First-principles data

Calculations on BaGaAu4 intermetallic (space group P6/mmm) with r²SCAN (remark: doubtful: the cell and its end members may not have kept one structure) yield an energy of mixing from BaGa5 and BaAu5 in the P6/mmm structure of -42.44 meV/atom.
Calculations on BaGa3Au2 (space group P-3m1) with GGA-PBE (remark: doubtful: it includes the strain energy of another functional's geometry) yield an energy of mixing from BaGa5 and BaAu5 in the P6/mmm structure of -123.6 meV/atom.